monoclinic Bi2Rh, r²SCAN meta-GGA geometry, axes labelled c, a, b from longest to shortest by LAK → resistivity-mean free path product ρλ in the constant-λ approximation (from the orientationally averaged conductivity) 66.8 ×10⁻¹⁶ Ω m²